DFT results

Task: estimate the BLYP result for aluminum vanadate (space group Cmcm).
Answer: m_h* (harmonic average over directions) 1.999 m_e

Q: What does r2SCAN give for AlNaSiS₄ (space group I4̄) (lattice fixed to that of AgAlSiS₄) (remark: doubtful)?
A: The m_h* (harmonic average over directions) is 1.930 m_e.

Task: estimate the r2SCAN result for CdCs₂Si (space group Cmcm) (lattice fixed to that of Cs₂ZnSi).
Answer: m_h* (harmonic average over directions) 0.428 m_e

Q: What does LDA give for C5H7Br2N5 (space group Pnma) (on the lattice of C5H7Cl2N5)?
A: The m_h* (harmonic average over directions) is 2.143 m_e.

Task: estimate the PBEsol result for In₂Cu₂CaS₅ (space group P1) (remark: doubtful: the gap is so narrow that the bands may be inverted).
Answer: m_h* (harmonic average over directions) 0.319 m_e

Q: What does TPSS give for CaK₂Cl₄ (space group I4/mmm)?
A: The m_h* (harmonic average over directions) is 2.629 m_e.

Task: estimate the TPSS result for potassium niobate (space group P4mm) (shear strain of +3.6% between the [110] and [001] directions) (remark: doubtful).
Answer: m_h* (harmonic average over directions) 1.503 m_e

Q: What does PBEsol give for K2PdH6 (space group Fm-3m) (remark: doubtful)?
A: The m_h* (harmonic average over directions) is 2.558 m_e.

Q: What does HLE17 give for ZrSrTeO₆ (space group P312) (9 GPa) (remark: doubtful)?
A: The m_h* (harmonic average over directions) is 6.721 m_e.

Q: What does PBEsol give for Zn₃Mg₂S₂Te₃ (space group R3m)?
A: The m_h* (harmonic average over directions) is 0.278 m_e.

Task: estimate the LDA result for CuGaC4N4 (space group P-43m) (remark: doubtful).
Answer: m_h* (harmonic average over directions) 5.865 m_e

Task: estimate the HSE06 result for GdBaO₆I (space group P312) (remark: doubtful).
Answer: m_h* (harmonic average over directions) 1.480 m_e

Q: What does PBEsol+D3(BJ) give for C6H18Si2Se (space group C2/c) (remark: doubtful)?
A: The m_h* (harmonic average over directions) is 6.267 m_e.

Q: What does LDA give for SnGeSe₂ (space group Pm) (+1.5% uniaxial strain parallel to [010])?
A: The m_h* (harmonic average over directions) is 0.339 m_e.

Task: estimate the mTASK result for cubic sodium tantalate (remark: doubtful).
Answer: m_h* (harmonic average over directions) 1.536 m_e

Q: What does optB88-vdW give for ZnPbTe₂ (space group R3m) (biaxially strained by -1% in the (0001) plane)?
A: The m_h* (harmonic average over directions) is 0.411 m_e.

Q: What does HSE06 give for Bi₂BaS₆ (space group P3̄1m) (remark: doubtful)?
A: The m_h* (harmonic average over directions) is 1.275 m_e.

Q: What does MS-B86bl give for ZnHgMgTe₃ (space group Imm2) (shear strain of +1.8% between the [010] and [001] directions)?
A: The m_h* (harmonic average over directions) is 0.210 m_e.

Q: What does SCAN+rVV10 give for NiKSbBr₂Cl₄ (space group C2)?
A: The m_h* (harmonic average over directions) is 3.302 m_e and the largest single-site spin moment (m_max) is 1.614 μ_B.

Q: What does PBEsol give for SrBaNa₂B₂O₆ (space group Cm) (biaxially strained by -2% in the (100) plane) (remark: doubtful)?
A: The m_h* (harmonic average over directions) is 2.038 m_e.

Q: What does PBEsol give for tetragonal strontium molybdate?
A: The m_h* (harmonic average over directions) is 2.483 m_e.

Task: estimate the PBEsol+D3 result for germanium tetrabromide (space group C2/c) (8 GPa).
Answer: m_h* (harmonic average over directions) 0.517 m_e

Q: What does r2SCAN+rVV10 give for Ni₂ZnBr₆ (space group P3̄1m) (lattice fixed to that of CdNi₂Br₆) (remark: doubtful)?
A: The m_h* (harmonic average over directions) is 1.108 m_e.

Task: estimate the r2SCAN result for Li₅NBr₂ (space group Immm) (remark: doubtful).
Answer: m_h* (harmonic average over directions) 4.759 m_e

Q: What does PBEsol give for H₄Hg₂N₂BrCl (space group Pmm2) (biaxially strained by +2.4% in the (001) plane) (remark: doubtful)?
A: The m_h* (harmonic average over directions) is 1.020 m_e.

Task: estimate the rMS-RPBEl result for cesium metaarsenite (space group P3₁21).
Answer: m_h* (harmonic average over directions) 1.159 m_e

Q: What does WC give for CsCaBiBr6 (space group P-31m)?
A: The m_h* (harmonic average over directions) is 1.826 m_e.

Task: estimate the r2SCAN+rVV10 result for C5H8Te3 (space group C2/c) (at 6 GPa).
Answer: m_h* (harmonic average over directions) 0.294 m_e

Q: What does PBEsol give for GaAsO3 (space group R3m)?
A: The m_h* (harmonic average over directions) is 1.567 m_e.

Task: estimate the PBEsol result for CdBe2ZnS4 (space group P3m1).
Answer: m_h* (harmonic average over directions) 0.671 m_e, Hill shear modulus 34.98 GPa, Hill-averaged Young's modulus 91.27 GPa, elastic stiffness coefficient c11 118.5 GPa and elastic stiffness coefficient c12 51.26 GPa

Task: estimate the LDA result for YRbO₂ (space group R3̄m) (shear strain of +3.38% between the [112̄0] and [11̄00] directions) (remark: doubtful).
Answer: m_h* (harmonic average over directions) 0.998 m_e

Task: estimate the MS1 result for CdAg₃KC₆N₆ (space group P312) (biaxially strained by +0.5% in the (0001) plane).
Answer: m_h* (harmonic average over directions) 1.108 m_e, strain energy per atom -0.103 meV/atom and average in-plane stress (σ_xx + σ_yy)/2 (tensile > 0) 0.075 GPa